Calculated properties

| Crystal | Symmetry | Case | Theory | Remark | Bader charge of Zn (ground state) [e] | Change in the Bader charge of Zn (from the perfect crystal) [e] |
|---|---|---|---|---|---|---|
| IGZO | P2/m, No. 10 | O vacancy next to an O vacancy, Ga and Zn ordered in rows, charge +2, on the O site with 1 Zn at 1.98 Å and 3 In at 2.15 to 2.17 Å, atom: Zn with 4 O at 1.89 to 2.09 Å, 2.2 Å from the defect | DFT-r2SCAN | the vacancy's electrons may be shared out unevenly | 1.27 | -0.06 |